When Sr2FeAlO6 (P4/mmm) is calculated with r²SCAN+U, the bulk modulus is 162 GPa.